- HfRu2Si in Fm-3m, temperature: 300: r2SCAN+rVV10 κL along the highest-κ direction at 300 K (r2SCAN, BTE) 16.99 W m⁻¹ K⁻¹, lattice contribution to the thermal conductivity at 300 K (directional average, single isotope per element, r2SCAN + BTE) 19.06 W m⁻¹ K⁻¹, four-phonon scattering fraction for heat-carrying modes at 300 K from the Boltzmann transport equation with r2SCAN 3.9 %, MFP below which phonons contribute 50% of κ_lat at 300 K (r²SCAN, BTE) 30.3 nm, κ_lat along the a axis at 300 K from the phonon Boltzmann equation in r2SCAN 16.99 W m⁻¹ K⁻¹, κL along b at 300 K (r2SCAN, phonon BTE) 16.99 W m⁻¹ K⁻¹
- ordered In0.5Al0.5P in P-4m2, temperature: 300: r2SCAN+rVV10 κL along the highest-κ direction at 300 K (r2SCAN, BTE) 41.87 W m⁻¹ K⁻¹, lattice contribution to the thermal conductivity at 300 K (directional average, single isotope per element, r2SCAN + BTE) 37.66 W m⁻¹ K⁻¹, four-phonon scattering fraction for heat-carrying modes at 300 K from the Boltzmann transport equation with r2SCAN 8.4 %, MFP below which phonons contribute 50% of κ_lat at 300 K (r²SCAN, BTE) 285.2 nm, κ_lat along the a axis at 300 K from the phonon Boltzmann equation in r2SCAN 41.87 W m⁻¹ K⁻¹, κL along b at 300 K (r2SCAN, phonon BTE) 41.87 W m⁻¹ K⁻¹
- In3AsS3 in Cm: r2SCAN+rVV10 κL along the highest-κ direction at 300 K (r2SCAN, BTE) 3.80 W m⁻¹ K⁻¹, r²SCAN+vdW ratio κph(50 nm grains)/κph(bulk) at 300 K 61 %
- AcO6Rh3 in C2/m, temperature: 300: DFT (r2SCAN) κL along the highest-κ direction at 300 K (r2SCAN, BTE) 33.48 W m⁻¹ K⁻¹, lattice contribution to the thermal conductivity at 300 K (directional average, single isotope per element, r2SCAN + BTE) 21.60 W m⁻¹ K⁻¹, four-phonon scattering fraction for heat-carrying modes at 300 K from the Boltzmann transport equation with r2SCAN 2.8 %, MFP below which phonons contribute 50% of κ_lat at 300 K (r²SCAN, BTE) 32.5 nm, κ_lat along the a axis at 300 K from the phonon Boltzmann equation in r2SCAN 33.46 W m⁻¹ K⁻¹, κL along b at 300 K (r2SCAN, phonon BTE) 23.68 W m⁻¹ K⁻¹
- B4O12Si3 in I-43d, temperature: 300: DFT (r2SCAN) κL along the highest-κ direction at 300 K (r2SCAN, BTE) 1.21 W m⁻¹ K⁻¹, lattice contribution to the thermal conductivity at 300 K (directional average, single isotope per element, r2SCAN + BTE) 1.22 W m⁻¹ K⁻¹, four-phonon scattering fraction for heat-carrying modes at 300 K from the Boltzmann transport equation with r2SCAN 42.2 %, MFP below which phonons contribute 50% of κ_lat at 300 K (r²SCAN, BTE) 2.4 nm, κ_lat along the a axis at 300 K from the phonon Boltzmann equation in r2SCAN 1.21 W m⁻¹ K⁻¹, κL along b at 300 K (r2SCAN, phonon BTE) 1.21 W m⁻¹ K⁻¹
- Be3O4Sr in P-62c, temperature: 300: DFT (r2SCAN) κL along the highest-κ direction at 300 K (r2SCAN, BTE) 9.30 W m⁻¹ K⁻¹, lattice contribution to the thermal conductivity at 300 K (directional average, single isotope per element, r2SCAN + BTE) 9.20 W m⁻¹ K⁻¹, four-phonon scattering fraction for heat-carrying modes at 300 K from the Boltzmann transport equation with r2SCAN 7.0 %, MFP below which phonons contribute 50% of κ_lat at 300 K (r²SCAN, BTE) 10.1 nm, κ_lat along the a axis at 300 K from the phonon Boltzmann equation in r2SCAN 9.30 W m⁻¹ K⁻¹, κL along b at 300 K (r2SCAN, phonon BTE) 9.30 W m⁻¹ K⁻¹
- Lu2SeS2 in Immm, temperature: 300: r2SCAN+rVV10 κL along the highest-κ direction at 300 K (r2SCAN, BTE) 8.60 W m⁻¹ K⁻¹, lattice contribution to the thermal conductivity at 300 K (directional average, single isotope per element, r2SCAN + BTE) 7.13 W m⁻¹ K⁻¹, relative weight of four-phonon processes in the scattering of heat-conducting phonons at 300 K from r2SCAN with van der Waals interactions 13 %, MFP below which phonons contribute 50% of κ_lat at 300 K (r²SCAN, BTE) 85.5 nm, κ_lat along the a axis at 300 K from the phonon Boltzmann equation in r2SCAN 8.60 W m⁻¹ K⁻¹, κL along b at 300 K (r2SCAN, phonon BTE) 7.83 W m⁻¹ K⁻¹
- Hg3Sb4Sr3 in I-43d, temperature: 300: DFT (r2SCAN) κL along the highest-κ direction at 300 K (r2SCAN, BTE) 0.46 W m⁻¹ K⁻¹, lattice contribution to the thermal conductivity at 300 K (directional average, single isotope per element, r2SCAN + BTE) 0.47 W m⁻¹ K⁻¹, four-phonon scattering fraction for heat-carrying modes at 300 K from the Boltzmann transport equation with r2SCAN 19.2 %, MFP below which phonons contribute 50% of κ_lat at 300 K (r²SCAN, BTE) 15.7 nm, κ_lat along the a axis at 300 K from the phonon Boltzmann equation in r2SCAN 0.46 W m⁻¹ K⁻¹, κL along b at 300 K (r2SCAN, phonon BTE) 0.46 W m⁻¹ K⁻¹
- Ge3K4Pb in P-43n, temperature: 300: DFT (r2SCAN) κL along the highest-κ direction at 300 K (r2SCAN, BTE) 0.28 W m⁻¹ K⁻¹, lattice contribution to the thermal conductivity at 300 K (directional average, single isotope per element, r2SCAN + BTE) 0.28 W m⁻¹ K⁻¹, four-phonon scattering fraction for heat-carrying modes at 300 K from the Boltzmann transport equation with r2SCAN 8.6 %, MFP below which phonons contribute 50% of κ_lat at 300 K (r²SCAN, BTE) 16.5 nm, κ_lat along the a axis at 300 K from the phonon Boltzmann equation in r2SCAN 0.28 W m⁻¹ K⁻¹, κL along b at 300 K (r2SCAN, phonon BTE) 0.28 W m⁻¹ K⁻¹
- ordered Mg0.5Zn0.5O in R-3m, temperature: 300: DFT (r2SCAN) κL along the highest-κ direction at 300 K (r2SCAN, BTE) 12.29 W m⁻¹ K⁻¹, lattice contribution to the thermal conductivity at 300 K (directional average, single isotope per element, r2SCAN + BTE) 11.82 W m⁻¹ K⁻¹, four-phonon scattering fraction for heat-carrying modes at 300 K from the Boltzmann transport equation with r2SCAN 11.0 %, MFP below which phonons contribute 50% of κ_lat at 300 K (r²SCAN, BTE) 16.7 nm, κ_lat along the a axis at 300 K from the phonon Boltzmann equation in r2SCAN 12.29 W m⁻¹ K⁻¹, κL along b at 300 K (r2SCAN, phonon BTE) 12.29 W m⁻¹ K⁻¹
- Al2As3InSeZn in Pmm2, temperature: 300: DFT (r2SCAN) κL along the highest-κ direction at 300 K (r2SCAN, BTE) 15.22 W m⁻¹ K⁻¹, lattice contribution to the thermal conductivity at 300 K (directional average, single isotope per element, r2SCAN + BTE) 14.42 W m⁻¹ K⁻¹, four-phonon scattering fraction for heat-carrying modes at 300 K from the Boltzmann transport equation with r2SCAN 10.0 %, MFP below which phonons contribute 50% of κ_lat at 300 K (r²SCAN, BTE) 229.9 nm, κ_lat along the a axis at 300 K from the phonon Boltzmann equation in r2SCAN 15.22 W m⁻¹ K⁻¹, κL along b at 300 K (r2SCAN, phonon BTE) 15.20 W m⁻¹ K⁻¹
- Ga3In2NO6 in P3m1: DFT (r2SCAN) κL along the highest-κ direction at 300 K (r2SCAN, BTE) 22.05 W m⁻¹ K⁻¹
- GaSbTe in Pnma, temperature: 300: DFT (r2SCAN) κL along the highest-κ direction at 300 K (r2SCAN, BTE) 9.58 W m⁻¹ K⁻¹, lattice contribution to the thermal conductivity at 300 K (directional average, single isotope per element, r2SCAN + BTE) 5.26 W m⁻¹ K⁻¹, four-phonon scattering fraction for heat-carrying modes at 300 K from the Boltzmann transport equation with r2SCAN 8.5 %, MFP below which phonons contribute 50% of κ_lat at 300 K (r²SCAN, BTE) 50.7 nm, κ_lat along the a axis at 300 K from the phonon Boltzmann equation in r2SCAN 3.79 W m⁻¹ K⁻¹, κL along b at 300 K (r2SCAN, phonon BTE) 9.58 W m⁻¹ K⁻¹
- TlPb6BiNiSi6O21 in R3c, temperature: 300: DFT (r2SCAN) (remark: without scattering by spins) κL along the highest-κ direction at 300 K (r2SCAN, BTE) 0.91 W m⁻¹ K⁻¹, lattice contribution to the thermal conductivity at 300 K (directional average, single isotope per element, r2SCAN + BTE) 0.71 W m⁻¹ K⁻¹, κ_lat along the a axis at 300 K from the phonon Boltzmann equation in r2SCAN 0.61 W m⁻¹ K⁻¹, κL along b at 300 K (r2SCAN, phonon BTE) 0.61 W m⁻¹ K⁻¹, lattice thermal conductivity κL in the c direction at 300 K from the phonon BTE with the r2SCAN functional 0.91 W m⁻¹ K⁻¹
- Cu2ZnSiSe4 in I-4, temperature: 300: DFT (r2SCAN) κL along the highest-κ direction at 300 K (r2SCAN, BTE) 4.78 W m⁻¹ K⁻¹, lattice contribution to the thermal conductivity at 300 K (directional average, single isotope per element, r2SCAN + BTE) 4.80 W m⁻¹ K⁻¹, four-phonon scattering fraction for heat-carrying modes at 300 K from the Boltzmann transport equation with r2SCAN 14.3 %, MFP below which phonons contribute 50% of κ_lat at 300 K (r²SCAN, BTE) 129.8 nm, κ_lat along the a axis at 300 K from the phonon Boltzmann equation in r2SCAN 4.75 W m⁻¹ K⁻¹, κL along b at 300 K (r2SCAN, phonon BTE) 4.75 W m⁻¹ K⁻¹
- Al2GeSb4Zn in I-4, temperature: 300: r2SCAN+rVV10 κL along the highest-κ direction at 300 K (r2SCAN, BTE) 28.55 W m⁻¹ K⁻¹, lattice contribution to the thermal conductivity at 300 K (directional average, single isotope per element, r2SCAN + BTE) 28.14 W m⁻¹ K⁻¹, four-phonon scattering fraction for heat-carrying modes at 300 K from the Boltzmann transport equation with r2SCAN 15.8 %, MFP below which phonons contribute 50% of κ_lat at 300 K (r²SCAN, BTE) 743.6 nm, κ_lat along the a axis at 300 K from the phonon Boltzmann equation in r2SCAN 28.55 W m⁻¹ K⁻¹, κL along b at 300 K (r2SCAN, phonon BTE) 28.55 W m⁻¹ K⁻¹